CaPdAlGe (R3m)
functional: HSE
density of electronic states g(E) within roughly 0.2 eV on either side of the Fermi level: 0.433 states/eV per atom
average band velocity magnitude at E_F: 6.113 10⁵ m/s

dicobalt silicide (Fm-3m), under biaxial strain of +2% in the (001) plane, other dimensions fixed
functional: r²SCAN
density of electronic states g(E) within roughly 0.2 eV on either side of the Fermi level: 1.272 states/eV per atom
average band velocity magnitude at E_F: 2.844 10⁵ m/s
spin polarisation of the electronic states near the Fermi level: -68.32 %
maximum local spin moment: 0.656 Bohr magnetons
strain-induced change in total energy: 11.18 meV atom⁻¹
mean biaxial stress (tension positive): 7.284 GPa

SrCaAu2Ga2 (P-3m1), under uniaxial strain of -1.5% in the [1-100] direction
functional: r²SCAN
density of electronic states g(E) within roughly 0.2 eV on either side of the Fermi level: 0.514 states/eV per atom
strain-induced change in total energy: 1.938 meV atom⁻¹
σ (uniaxial, tension positive): -1.543 GPa

NbTa2Mo3 (Cmm2)
functional: GGA-PBEsol
density of electronic states g(E) within roughly 0.2 eV on either side of the Fermi level: 0.706 states/eV per atom
shear modulus (VRH average): 83.21 GPa
polycrystalline Young's modulus (Hill): 223.2 GPa
intraband plasma frequency ω_p (isotropic average): 7.057 eV
(ρλ)_avg over directions: 7.245 10⁻¹⁶ Ω m²
ν (Hill average): 0.342

TaNb5N3 (Cm)
functional: optB88-vdW
density of electronic states g(E) within roughly 0.2 eV on either side of the Fermi level: 0.392 states/eV per atom

Y2RuAgC (P4/mmm)
functional: optB88-vdW
density of electronic states g(E) within roughly 0.2 eV on either side of the Fermi level: 0.464 states/eV per atom

Ti2Se (P6_3/mmc), constrained to the Ti2Te lattice
functional: HSE
density of electronic states g(E) within roughly 0.2 eV on either side of the Fermi level: 0.532 states/eV per atom

Si5GeSn4 (R3m), external pressure of 2 GPa
functional: r²SCAN-L
density of electronic states g(E) within roughly 0.2 eV on either side of the Fermi level: 0.023 states/eV per atom

ScHfZr2 (Cmmm)
functional: optB86b-vdW
density of electronic states g(E) within roughly 0.2 eV on either side of the Fermi level: 1.453 states/eV per atom
average band velocity magnitude at E_F: 3.542 10⁵ m/s

VPd2Au (P4/mmm), under uniaxial strain of -0.75% in the [100] direction
functional: GGA-PBEsol
density of electronic states g(E) within roughly 0.2 eV on either side of the Fermi level: 0.840 states/eV per atom
average band velocity magnitude at E_F: 4.294 10⁵ m/s
strain-induced change in total energy: 0.650 meV atom⁻¹
σ (uniaxial, tension positive): -1.947 GPa

Ta2CO (P-3m1)
functional: OFR2
density of electronic states g(E) within roughly 0.2 eV on either side of the Fermi level: 0.363 states/eV per atom

Hf4N3 (I4/mmm)
functional: MS2
density of electronic states g(E) within roughly 0.2 eV on either side of the Fermi level: 0.441 states/eV per atom

ScAu2Ga4 (R-3m)
functional: HSE
density of electronic states g(E) within roughly 0.2 eV on either side of the Fermi level: 0.232 states/eV per atom

TaNbTi2C2 (P3m1)
functional: GGA-PBEsol
density of electronic states g(E) within roughly 0.2 eV on either side of the Fermi level: 0.968 states/eV per atom
intraband plasma frequency ω_p (isotropic average): 4.061 eV
intraband plasma energy for polarisation parallel to the basal plane: 4.162 eV
intraband plasma frequency ω_p (E ∥ c): 3.852 eV
(ρλ)_avg over directions: 8.745 10⁻¹⁶ Ω m²
resistivity–mean free path product in the basal plane: 8.228 10⁻¹⁶ Ω m²

ScHfN2 (P4/mmm)
functional: DFT-LDA
density of electronic states g(E) within roughly 0.2 eV on either side of the Fermi level: 0.221 states/eV per atom
average band velocity magnitude at E_F: 9.027 10⁵ m/s

ZnSc4C2S (P-6m2)
functional: GGA-PBEsol
density of electronic states g(E) within roughly 0.2 eV on either side of the Fermi level: 0.780 states/eV per atom
shear modulus (VRH average): 31.14 GPa
polycrystalline Young's modulus (Hill): 82.89 GPa
elastic stiffness c11: 197.1 GPa
elastic stiffness c12: 64.23 GPa
elastic stiffness c13: 60.27 GPa

delta-Pd2Al3 (P-3m1)
functional: optB88-vdW
density of electronic states g(E) within roughly 0.2 eV on either side of the Fermi level: 0.241 states/eV per atom

ZrSnSe4 (C2/m)
functional: DFT-LDA
density of electronic states g(E) within roughly 0.2 eV on either side of the Fermi level: 0.280 states/eV per atom

Nb2AuC (R-3m)
functional: HSE
density of electronic states g(E) within roughly 0.2 eV on either side of the Fermi level: 0.408 states/eV per atom
average band velocity magnitude at E_F: 5.871 10⁵ m/s

TaNbCo3Cu (R3m), ε_biax = +3% in the (0001) plane
functional: r²SCAN
density of electronic states g(E) within roughly 0.2 eV on either side of the Fermi level: 1.001 states/eV per atom
strain-induced change in total energy: 29.23 meV atom⁻¹
mean biaxial stress (tension positive): 11.84 GPa

NbIrCo2 (P4/mmm), +1.6% biaxial strain in the (110) plane
functional: r²SCAN
density of electronic states g(E) within roughly 0.2 eV on either side of the Fermi level: 0.641 states/eV per atom
average band velocity magnitude at E_F: 3.578 10⁵ m/s
intraband plasma frequency ω_p (isotropic average): 4.583 eV
(ρλ)_avg over directions: 11.09 10⁻¹⁶ Ω m²
strain-induced change in total energy: 11.27 meV atom⁻¹
mean biaxial stress (tension positive): 8.602 GPa

VCuAl (I4mm)
functional: MS1
density of electronic states g(E) within roughly 0.2 eV on either side of the Fermi level: 0.524 states/eV per atom
average band velocity magnitude at E_F: 3.493 10⁵ m/s

SrPt3Al2 (P6/mmm)
functional: SCAN
density of electronic states g(E) within roughly 0.2 eV on either side of the Fermi level: 0.284 states/eV per atom

Ba2YZrO6 (C2/m), +1.2% biaxial strain in the (001) plane
functional: HSE
density of electronic states g(E) within roughly 0.2 eV on either side of the Fermi level: 0.677 states/eV per atom
strain-induced change in total energy: 2.443 meV atom⁻¹
mean biaxial stress (tension positive): 2.214 GPa

SrMgPt2Al (I-4m2)
functional: r²SCAN+SOC
density of electronic states g(E) within roughly 0.2 eV on either side of the Fermi level: 0.397 states/eV per atom

HfNbMo2N4 (P3m1)
functional: DFT-LDA
remark: doubtful: the average over energy may be far from the value at the Fermi level itself, and can even change the other way
density of electronic states g(E) within roughly 0.2 eV on either side of the Fermi level: 0.496 states/eV per atom

TaCuAl (I4mm)
functional: GGA-PBEsol
density of electronic states g(E) within roughly 0.2 eV on either side of the Fermi level: 0.417 states/eV per atom
average band velocity magnitude at E_F: 5.074 10⁵ m/s
intraband plasma frequency ω_p (isotropic average): 4.747 eV
intraband plasma energy for polarisation parallel to the basal plane: 5.444 eV
intraband plasma frequency ω_p (E ∥ c): 2.888 eV
(ρλ)_avg over directions: 12.58 10⁻¹⁶ Ω m²

Mg3La (I4/mmm)
functional: GGA-PBEsol
density of electronic states g(E) within roughly 0.2 eV on either side of the Fermi level: 0.722 states/eV per atom

AuCu4Ag (F-43m), constrained to the AuCu4In lattice
functional: DFT-LDA
density of electronic states g(E) within roughly 0.2 eV on either side of the Fermi level: 0.330 states/eV per atom

IrNiCu (I4mm)
functional: DFT-LDA
density of electronic states g(E) within roughly 0.2 eV on either side of the Fermi level: 1.320 states/eV per atom
average band velocity magnitude at E_F: 2.601 10⁵ m/s

Sc2ZrN3 (I4/mmm)
functional: r²SCAN+rVV10
density of electronic states g(E) within roughly 0.2 eV on either side of the Fermi level: 0.174 states/eV per atom

SrTaN2 (R-3m)
functional: GGA-PBEsol
density of electronic states g(E) within roughly 0.2 eV on either side of the Fermi level: 0.338 states/eV per atom
average band velocity magnitude at E_F: 5.823 10⁵ m/s
intraband plasma frequency ω_p (isotropic average): 5.235 eV
intraband plasma energy for polarisation parallel to the basal plane: 5.612 eV
intraband plasma frequency ω_p (E ∥ c): 4.385 eV
(ρλ)_avg over directions: 11.84 10⁻¹⁶ Ω m²